| Crystal | Case | Method | Remark | ¹⁷O quadrupolar coupling constant C_Q [MHz] | η (EFG) |
|---|---|---|---|---|---|
| low-density amorphous InGaZnO4 (4.75 g/cm³) | O atom (bonded to 2 In and 2 Zn; 2.64 Å from the defect) at an O vacancy holding two H (charge 0; as two H on metals; the missing O was bonded to 1 In and 3 Zn; nearest metals Zn at 1.9 Å, In at 2.0 Å, Zn at 2.1 Å, Zn at 2.9 Å and Zn at 3.1 Å) | r2SCAN | such values missed their lab check; a learned potential made the glass; the sign means little, as η is near 1 | 2.32 | 0.95 |